Calculated properties

With DFT (LDA), we obtain for inverse spinel MgIn2S4 [No. 74] (remark: in the model cell's axes, which needn't be the real crystal's) a second-order elastic constant C11 of 130 GPa, a second-order elastic constant C12 of 42.3 GPa, a second-order elastic constant C13 of 67.0 GPa, a second-order elastic constant C33 of 98.0 GPa, a second-order elastic constant C44 of 39.5 GPa and a second-order elastic constant C66 of 15.5 GPa.